Calculated properties

La3Pt7Cu2 in R-3m by DFT-r2SCAN → Re ε_r at 633 nm wavelength -1.7, Im(ε) at 633 nm 21
PuHBr2 in P6_3/mmc by r²SCAN+rVV10 → average Bader charge of Pu 1.83 e, average Bader charge of H -0.57 e, average Bader charge of Br -0.63 e
Cu(BF4)F in P4/n by DFT-r2SCAN → elastic shear modulus 15.8 GPa, Young modulus 42.9 GPa, Poisson's ratio 0.36, crystal density 3.73 g/cc, modulus of hydrostatic compression 46.2 GPa, universal anisotropy index (5G_V/G_R + K_V/K_R − 6) 40
Ba2Au2SnP in P-6m2 by DFT-r2SCAN → E_f -0.88 eV atom⁻¹
Ca2ZnBiSb in Pmmn by r²SCAN+rVV10 → average Bader charge of Ca 1.41 e, average Bader charge of Zn 0.01 e, average Bader charge of Bi -1.22 e, average Bader charge of Sb -1.62 e
orthorhombic Y3Ge5 by DFT-r2SCAN → C44 47.6 GPa, C55 48.4 GPa, C66 33.3 GPa
C10H16Ag2Br4N4 in P2_1/c by r²SCAN+rVV10 → hole effective mass along the c axis 0.59 m0, hole eff. mass (b direction) 5.0 m0
Co2GeTa4Se12 in C2/m by r²SCAN+rVV10 → volume per atom 21.9 Å³/atom
LaPd6Si4 in P-6m2 by DFT-r2SCAN → Re ε_r at 633 nm wavelength -0.64, Im(ε) at 633 nm 13
Sc3As2P in P-3m1 by DFT-r2SCAN → calculated energy band gap 0.00 eV
Pb2O3 in P2_1/c by DFT-r2SCAN → number of 6s electrons per lead atom in filled states 1.4, DOS-weighted average of E − E_VBM over occupied Pb 6s states -6.38 eV, number of 6p electrons per lead atom in filled states 0.9, DOS-weighted average of E − E_VBM over occupied Pb 6p states -3.26 eV, number of 2p electrons per oxygen atom in filled states 4.9, DOS-weighted average of E − E_VBM over occupied O 2p states -2.40 eV
C16H12CoN2O6 in P2_1/c by r²SCAN+rVV10 → C44 9.3 GPa, C55 18.2 GPa, C66 8.4 GPa, C15 21.7 GPa, C25 5.6 GPa, C35 9.0 GPa
C4H5BK2O7 in P212121 by r²SCAN+rVV10 → energy offset between the first and second valence bands 0.00 eV
Cs2RbNp3O12 in R-3m by DFT-r2SCAN → number of 5p electrons per cesium atom in filled states 5.9, DOS-weighted average of E − E_VBM over occupied Cs 5p states -6.55 eV, number of 4p electrons per rubidium atom in filled states 6.0, DOS-weighted average of E − E_VBM over occupied Rb 4p states -8.98 eV, number of 6d electrons per neptunium atom in filled states 1.7, DOS-weighted average of E − E_VBM over occupied Np 6d states -3.46 eV
Ba6Ga5N in R-3c by DFT-r2SCAN → number of 2p electrons per nitrogen atom in filled states 4.7, barycentre of the filled part of the N 2p band referenced to the Fermi energy -2.10 eV
La3Ag2Zn2Si4 in Immm by DFT-r2SCAN → CIE 1976 lightness 73, color coordinate a* 1, yellowness (b*) -2, chroma (C*_ab) 2
Ag3Ga(PO4)2 in C2/m by DFT-r2SCAN → E_f -1.68 eV atom⁻¹
C10H4S4 in C222_1 by DFT-HSE06 → calculated energy band gap 3.99 eV
Er3Fe2Ge3 in Cmcm by DFT-r2SCAN → number of 5d electrons per erbium atom in filled states 2.2, barycentre of the filled part of the Er 5d band referenced to the Fermi energy -2.48 eV, number of 3d electrons per iron atom in filled states 6.7, barycentre of the filled part of the Fe 3d band referenced to the Fermi energy -2.67 eV, number of 4s electrons per germanium atom in filled states 1.4, barycentre of the filled part of the Ge 4s band referenced to the Fermi energy -9.05 eV
Na2NbO2(AsO4) in C2/c by DFT-r2SCAN → average Bader charge of Na 0.90 e, average Bader charge of Nb 2.85 e, average Bader charge of As 2.83 e, average Bader charge of O -1.25 e
C8H12Cl3N5Os in C2/c by r²SCAN + SOC → valence-band spin splitting 0.00 meV, valence-band spin-splitting constant 0.00 eV Å, CB spin splitting 0.00 meV, conduction band spin splitting parameter α_c 0.00 eV Å
Y6Ag2S in P2_1/c by DFT-r2SCAN → closest Y–S contact distance 2.72 Å, closest Y–Ag contact distance 2.97 Å
YScGa6 in P4/mmm by DFT-r2SCAN → (ρλ)_max (worst transport axis) 10.4 ×10⁻¹⁶ Ω m²
CaNi2O(PO4)2 in Pnma by r²SCAN+U → closest P–O contact distance 1.52 Å, closest Ni–O contact distance 1.84 Å, closest Ca–O contact distance 2.26 Å
SrBiO3 in R-3 by DFT-r2SCAN → CIE 1976 lightness 46, color coordinate a* -7, yellowness (b*) 0.00, chroma (C*_ab) 7
La7Sn3N2 in Cmmm by DFT-r2SCAN → mean Bader basin volume V_Bader of La 24.5 Å³, mean Bader basin volume V_Bader of Sn 43.4 Å³, mean Bader basin volume V_Bader of N 14.7 Å³
Ca2RuIr3Si4 in P-4m2 by DFT-r2SCAN → mean Bader basin volume V_Bader of Ca 12.5 Å³, mean Bader basin volume V_Bader of Ru 19.7 Å³, mean Bader basin volume V_Bader of Ir 25.8 Å³, mean Bader basin volume V_Bader of Si 11.4 Å³
C10H22Cl4Cu2N2 in P2_1/c by DFT-HSE06 → calculated energy band gap 4.53 eV
LaPd2Zn3 in P6/mmm by DFT-r2SCAN → E_f -0.64 eV atom⁻¹
Ga8O5(BO4)(BO3)3 in Cm by r²SCAN shifted to the HSE06 gap → direct absorption onset at α = 1 μm⁻¹ 5.87 eV, calculated energy difference ΔE (absorption onset minus band gap) 1.05 eV, direct absorption onset at α = 10 μm⁻¹ 7.01 eV, α_direct at λ = 589 nm 0.00 per μm, ideal solar cell efficiency for a 0.5 μm thick absorber with direct absorption only 0.0 %
SrZnF4 in I4/mcm by DFT-r2SCAN → bandgap pressure coefficient α_P 41.5 meV/GPa, calculated hydrostatic deformation potential of the gap (dE_g/dlnV) -2.91 eV, calculated change in the smallest direct energy gap per unit volumetric strain -2.44 eV, modulus of hydrostatic compression 70.0 GPa
AgV2O6 in C2/c by DFT-r2SCAN → main component V_zz of the EFG tensor at Ag 14.6 ×10²¹ V/m², EFG asymmetry parameter η at the Ag site 0.15, main component V_zz of the EFG tensor at V -3.23 ×10²¹ V/m², EFG asymmetry parameter η at the V site 0.62, V quadrupolar coupling constant C_Q (absolute value) 4.06 MHz, max. NQR freq. (V) 0.835 MHz